First-principles data

When a Zn atom (bonded to 4 O; to 5 O without the defect; 2.42 Å from the defect) at an O vacancy (charge +2; the missing O was bonded to 1 In, 2 Ga and 1 Zn; nearest metals Ga at 2.1 Å, In at 2.2 Å, Ga at 2.3 Å, Zn at 2.4 Å and Ga at 3.6 Å) in a-InGaZnO4 (cooling rate 270 K/ps) is calculated with r²SCAN (remark: not checked against measurements; a learned potential made the glass; without the cell's charged background, about 0.2 eV higher per unit of positive charge; with the core hole its sign may differ), the initial-state ΔBE(Zn 1s) vs. the Zn mean in the defect-free film is 0.36 eV and the defect-induced initial-state shift in the Zn 1s binding energy of the same atom is 0.57 eV.